Simulation summary

formula & space group & system & theory & remark & result \\
\hline
reaction Ru(CH2CHCHCH2)(PhEt)(g) + 2 N2H4(g) → Ru(s) + PhEt(g) + 4 HCN(g) + 5 H2(g) & - & PhEt: ethylbenzene & ωB97M-V with measured sublimation enthalpies & this method missed its lab check & reaction enthalpy at 298 K 1.78 eV \\
interstitial F at the Σ9 symmetric tilt grain boundary (221)[1-10] in RuAl (CsCl prototype) & - & 1 solute atom per 0.80 nm² & RPBE & not checked against measurements & Δ(2γ_int) per solute atom in the Rice-Wang model, solute at its most stable site on either fracture surface (negative = embrittling) -2.59 eV \\
gaseous GaMe2(NEt2) & - & name: (diethylamido)dimethylgallium & ωB97M-V//ωB97X-D3(BJ) & not checked against measurements & adiabatic ionization energy (AIE) 7.27 eV \\
amorphous InGaZnO4 (a-InGaZnO4) & - & O atom (bonded to 1 In, 1 Ga and 2 Zn; 2.98 Å from the defect) at an O vacancy holding one H (charge -1; as H on metal; the missing O was bonded to 1 In, 2 Ga and 1 Zn; nearest metals Zn at 1.8 Å, Ga at 2.2 Å, Ga at 2.4 Å, In at 2.5 Å and Ga at 2.9 Å) & r²SCAN & such values missed their lab check; a learned potential made the glass; it may ionize in a larger cell; metals trap two of the electrons, and in HSE06 such forms are almost never as stable as charge +1; includes a lasting rearrangement of the glass & ¹⁷O quadrupole coupling constant (C_Q) 1.51 MHz; η_Q 0.88 \\
bare Ge(100), with buckled dimers (p(2×2)) & - & reaction B2H6 → B2H5* + H*, 1.28 nm² cell, gas at 10 Pa & transition-state theory on optB88-vdW//r²SCAN+rVV10 & r2SCAN+rVV10 missed its lab check on sticking probabilities; a lower path may exist; other bonds change too; the product can fall back, so it assumes a further step that takes 1 s & log10 of the site-normalised net rate (s⁻¹) at 150 °C, parallel reactions not considered -1.8; log10 of the site-normalised net rate (s⁻¹) at 250 °C, parallel reactions not considered -2.5; log10 of the site-normalised net rate (s⁻¹) at 350 °C, parallel reactions not considered -3.9; log10 of the site-normalised net rate (s⁻¹) at 450 °C, parallel reactions not considered -4.9 \\
pristine Cu(111) & - & reaction Zr(NMe2)4 → Zr(NMe2)3* + NMe2* (Zr(NMe2)4 = tetrakis(dimethylamido)zirconium), 0.88 nm² of surface per supercell & RPBE//r²SCAN+rVV10 & r2SCAN+rVV10 missed its lab check on barriers; crowded by its periodic images & E_TS − E_IS, with the adsorbed state as initial state (IS) 0.60 eV; apparent activation energy relative to the separated reactants 2.14 eV \\
amorphous Ta2O5 with 4.7 OH per nm² & - & tetraisopropoxohafnium adsorbed, 1.27 nm² cell & ωB97M-V//r²SCAN+rVV10 & not checked against measurements; one patch of a glass that a learned potential made; the adsorbed molecule has a nearly broken bond; the slab has a lower form & non-dissociative adsorption energy (negative if bound) -3.23 eV \\
O vacancy in the vicinity of the a-InGaZnO4/a-SiO2 interface & - & within a-SiO2, 4.3 Å beyond interface 2, first shell of 2 Si & HISS & one site in one model; shallow levels aren't counted; includes a wider rearrangement of the stack & lowest-formation-energy charge state across the whole amorphous InGaZnO4 band gap 2 e \\
aqueous [Au(C2O4)(H2O)]⁻ & - & linear, singlet, ligand bound by 1 carboxyl O; ligand, in any protonation state: oxalate & ωB97M-V/SMD//B3LYP-D4 with no outer waters & - & HOMO level -9.276 eV; E(LUMO) (may correspond to a diffuse state) 0.653 eV; solvation free energy (continuum model) -420.0 kJ/mol; dipole moment relative to the centre of mass 30.15 D \\
zirconium mononitride & Fm-3m, no. 225 & F in an interstitial position, p(F2) = 1 bar, compound formation neglected & r²SCAN+rVV10 on rescaled r²SCAN geometries & not checked against measurements; beyond the dilute limit, so only a formal value & log10 of the equilibrium concentration of dissolved F in atoms per host atom at 100 °C -1.1 \\
substitutional Cl at the O site in a-InGaZnO with In:Ga:Zn = 5:1:6 & - & Fermi level at the conduction-band minimum, relative to ½Cl2 and ½O2 & HSE06 (relaxed in HSE06) & a learned potential made the glass; not checked against measurements; some sites trap no further electrons & standard deviation of the formation energy over sites, charge state +1 0.37 eV \\
Si0.5Ge0.5(100)-(2×1), one H per dimer atom, with 6.5 H per nm² then replaced by I & - & removal of one surface atom as SiI(g), periodic surface cell, 1.23 nm² in area & rev-vdW-DF2//r²SCAN+rVV10 & not checked against measurements; an upper bound; one random arrangement of the alloy & E_removal (easiest site found, any ligands from the surface) 4.65 eV \\
nickel & Fm-3m, no. 225 & O bound to a monovacancy, ferromagnetic, O with 4 Ni neighbors & RPBE & not checked against measurements & binding energy of interstitial oxygen to the vacancy excluding ZPE (positive for attraction) 1.20 eV; E_b of interstitial O to the vacancy (with ZPE, E_b > 0 for attraction) 1.23 eV \\
solid Zr(C9H19O4Si2)2(OSiMe3)2 (C9H19O4Si2 has SMILES C[Si](C)(C)OC(=O)C=C([O-])O[Si](C)(C)C) & - & molecular crystal, sp. gr. C2/c, Z(primitive) = 2 & rev-vdW-DF2 & this method missed its lab check on differences between like compounds; the volume may be wrong, to judge by measurements & zero-point energy contribution to the sublimation enthalpy -7.5 kJ/mol \\
amorphous SiBCN (hydrogen content 8 at.%, cell composition Si28B24N54C8H10) & - & reaction Si-N + HF → Si-F + H-N of one molecule with one Si-N bond, at one 1.83 Å bond picked for a low product, with the attacked Si bonded to 3 N and 1 C, and the leaving N to 1 B and 2 Si at angles of 97° and 127° to the bond & PBE0-D3(BJ) on r²SCAN+rVV10 geometries & barely checked against measurements; the glass is a bond-switching model; this glass's gap and easiest reactions may be those of defects; probably about 0.2 eV too low, to judge by coupled cluster on molecules & transition state energy E_TS (referenced to the free gas and pristine glass) 0.20 eV; activation energy E_a from the lowest-energy pre-reaction state at the bond 0.45 eV \\
gas-phase reaction BiH2(hmds) → BiH2 + hmds & - & hmds: bis(trimethylsilyl)amido & ωB97M(2)//PBE0-D3(BJ) & not checked against measurements & enthalpy of bond dissociation at 298 K 249.1 kJ/mol \\